* clean Mo(110) vs. amorphous HfO2 with 6.7 OH/nm², initial uptake of MoO2Cl2 after the inhibitor (dimethylamino)trimethylsilane (100 Pa; a layer with a one-molecule gap in each cell wherever it stays), partial pressure of the precursor: 10 Pa: transition-state theory on r2SCAN+rVV10 (no better than guessing on published processes) (remark: this method missed its lab check on sticking probabilities; first steps on ideal surfaces, not a film's selectivity; one patch of a glass that a learned potential made; this approach missed its lab check on selectivity; uptake on Mo(110) may be too high) log10 uptake rate on Mo(110) minus log10 uptake rate on HfO2 at 250 °C 0.0